With LAK, we obtain for an O vacancy in a stack of orthorhombic Hf0.5Zr0.5O2 between TiN(111) electrodes (1.4 Å from the electrode's outer plane at interface 2, at a site bonded to 2 Hf + 3 Ti, 6.3×10¹³ per cm²) (remark: one site in one model; the oxide holds a little charge at the Fermi level; only its sign was checked against measurements) a shift of the electron barrier (positive if the effective work function rises) of 0.01 eV.
With r2SCAN-D4/SMD//B3LYP-D4, we obtain for wet-chemical oxidation by aqueous HO2⁻ of the Si-H bond in Si(OH)F2-H (3 further explicit waters, etchant at 1 mol/L, multistep oxidation) (remark: this method missed its lab check) a Gibbs energy of the reactant complex relative to the separated reactants (25 °C) of -30.8 kJ/mol, a Gibbs energy of the intermediate relative to the separated reactants (adduct, 25 °C) of -45.7 kJ/mol, a Gibbs energy of the second transition state relative to the separated reactants (H-O forms, Si-H breaks, O-O breaks and H transfer, 25 °C) of -25.0 kJ/mol and a Gibbs energy of the product complex relative to the separated reactants (25 °C) of -490.3 kJ/mol.
With r2SCAN ΔSCF on r2SCAN+rVV10 geometries, we obtain for a Ge atom (in GeH; bonded to H, and to 3 Ir of the surface) of reacted GeH4 (split into GeH (on Ir) and 3 × H (on Ir)) on clean (111) surface of iridium (coverage 0.98 per nm²) (remark: its lab check passed, but had no case like this; a 3p hole stands in for the 3d one; other products may be lower) a core-level Ge 3d5/2 binding energy (from the Fermi level, calibrated to one measured line) of 29.31 eV.
With ωB97M-V/SMD//B3LYP-D4, we obtain for the aqueous cleavage of the Si-Si bond of Si(SiH3)F2-SiH3 (a cluster model of silicon) by F⁻ with NH4⁺ (3 further explicit waters, etchant at 1 mol/L, its parts already together, associative path) (remark: this method missed its lab check) a Gibbs energy of the reactant complex relative to the separated reactants (25 °C) of 22.5 kJ/mol, a Gibbs energy of the first intermediate relative to the separated reactants (adduct, 25 °C) of -13.8 kJ/mol, a Gibbs energy of the second transition state relative to the separated reactants (Si-O forms and Si-Si breaks, 25 °C) of 47.7 kJ/mol, a Gibbs energy of the second intermediate relative to the separated reactants (with the bond broken and a new group on the center, 25 °C) of 41.3 kJ/mol and a Gibbs energy of the product complex relative to the separated reactants (25 °C) of -133.2 kJ/mol.
With RPBE ΔSCF on r2SCAN+rVV10 geometries, we obtain for a C atom (bonded to H, 2 C and Hf; one of 5 alike) of intact adsorbed HfCp(NMe2)3 on clean (100) surface of TiN (coverage 0.86 per nm²) (remark: not checked against measurements; the hole is probably overscreened in this small cell; a charge-transfer final state, so the main line may lie higher) a core-level C 1s binding-energy shift (relative to C bonded to H, 2 C and Hf in gaseous HfCp(NMe2)3, after adding the adsorbate-free surface's work function) of -1.74 eV.
With transition-state theory on r2SCAN+rVV10, we obtain for the reaction O-H* + MoCl5 → O-MoCl4* + HCl on amorphous HfO2 with 6.7 OH per 100 Å² of surface (1.19 nm² cell, gas at 10 Pa) (remark: this method missed its lab check on sticking probabilities; one patch of a glass that a learned potential made; the saddle may be that of another motion; with estimated vibrations) a log10 of the reaction probability per collision (250 °C) of 0.0.
With B2GP-PLYP-D3(BJ)//ωB97X-D3(BJ), we obtain for H⁺ ejection from gaseous CH3CF=CH2 under electron impact (products: CH3CFCH + H⁺ + 2 e⁻) (parent molecule: 2-fluoropropene) (remark: this method's mean absolute error is over its lab check's limit) a thermochemical threshold energy at 0 K of 18.43 eV.
Calculations on the gas-phase reaction ReCl6 → ReCl5 + Cl with a collision-limit estimate on r2SCAN-D4//PBE0-D3(BJ) (remark: not checked against measurements; spin-orbit coupling is treated only roughly) yield a log10 of an upper bound on the high-pressure rate constant in s⁻¹ (200 °C) of -1.3, a log10 of an upper bound on the high-pressure rate constant in s⁻¹ (300 °C) of 2.0 and a log10 of an upper bound on the high-pressure rate constant in s⁻¹ (400 °C) of 4.2.
With rev-vdW-DF2, we obtain for Sn on S's site in free-standing monolayer 2H-MoS2 (remark: a lower bound, as the guest's own compounds aren't counted; not checked against measurements) a formation energy when neutral (Mo-rich, with Sn from α-Sn) of 1.46 eV and a formation energy when neutral (S-rich, with Sn from α-Sn) of 2.80 eV.
Calculations on the reaction NiCp(NO)* → Ni(Cp)* + NO* on Ni/Si-terminated NiSi(010) (axes b < a < c) with harmonic transition-state theory on optB88-vdW//rev-vdW-DF2 (remark: the same calculation in rev-vdW-DF2 missed its lab check on barriers) yield a log10 of the forward rate constant in s⁻¹ (200 °C) of 10.0, a log10 of the forward rate constant in s⁻¹ (300 °C) of 10.5, a log10 of the forward rate constant in s⁻¹ (400 °C) of 10.9, a log10 of the backward rate constant in s⁻¹ (300 °C, per site at unit coverages) of 6.2 and a log10 of the reaction probability per collision from the gas (300 °C) of 0.0.
Calculations on the removal of one surface atom as SiH2(g) on 4H-SiC(0001), with one H on each top Si atom, after adsorbing 6.1 H per nm² (0.98 nm² cell) with r2SCAN+rVV10 (remark: not checked against measurements; a rebuilt layer, which a real surface needn't reach; an upper bound; on the hexagonally stacked one of this polytype's two terraces) yield a removal energy (at the easiest site found, with any ligands taken from the surface) of 4.22 eV.
Calculations on the AlHCl2 adsorbate on Mo(110) with detailed balance with unit sticking on RPBE//rev-vdW-DF2 (remark: the same calculation in rev-vdW-DF2 missed its lab check on binding energies; some starts fell apart, so it may be short-lived) yield a log10 of the desorption rate constant in s⁻¹ (200 °C) of -0.4, a log10 of the desorption rate constant in s⁻¹ (300 °C) of 2.5 and a log10 of the desorption rate constant in s⁻¹ (400 °C) of 4.5.
Calculations on Ti at the (20-21)[1-210] symmetric tilt grain boundary in hcp Ru (one solute atom per 0.72 nm²) with RPBE (remark: only its sign in r2SCAN was checked against measurements) yield a Rice-Wang change in the work of separation per solute atom (negative if embrittling) (solute at its most stable site on either fracture surface) of 0.00 eV.
With PBEsol ΔSCF on HSE06 geometries, we obtain for a Si atom (bonded to 2 O at 1.65 Å, 1 B at 1.97 Å and 1 Ge at 2.44 Å; bonded to the added B; 0.5 Å into the amorphous SiO2 from the interface) at a Si dangling bond (backed by two Si and one Ge, a centre of the Pb family) with B in place of the Si (charge 0; 1.2 Å into the Si0.5Ge0.5 from the interface) in a stack of SiO2/Si0.5Ge0.5(001) strained to Si (remark: atoms' shifts narrowly missed their lab check; one small model of the interface; the alloy is an ordered stand-in; the frozen core made Si's shifts 12% too large in test molecules) a core-level Si 2p binding-energy shift (relative to the same atom without the defect) of -0.18 eV, an initial-state part of the Si 2p shift (relative to the same atom without the defect) of -0.10 eV and a final-state (screening) part of the Si 2p shift (relative to the same atom without the defect) of -0.08 eV.
Calculations on the gas-phase ion-pair formation e⁻ + PMe2 → PMe⁺ + CH3⁻ + e⁻ with r2SCAN-D4//ωB97X-D3(BJ) (remark: not checked against measurements) yield a thermochemical threshold energy at 0 K of 11.81 eV.
With DFT (r2SCAN), we obtain for an O atom (bonded to 2 In and 2 Zn; 3.48 Å from the defect) at interstitial H (charge -1; as a hydroxyl; nearest metals Ga at 2.5 Å, Zn at 2.6 Å, Zn at 2.7 Å, In at 2.7 Å and Zn at 2.8 Å) in amorphous InGaZnO4 generated with a cooling rate of 270 K/ps (remark: not checked against measurements; a learned potential made the glass; it may ionize in a larger cell; metals trap two of the electrons, and in HSE06 such forms are almost never as stable as charge +1; includes a lasting rearrangement of the glass; without the cell's charged background, about 0.2 eV higher per unit of positive charge; with the core hole its sign may differ) an initial-state O 1s binding-energy shift (relative to its element's mean in the defect-free film) of -0.03 eV and an initial-state O 1s binding-energy shift (relative to the same atom without the defect) of 0.24 eV.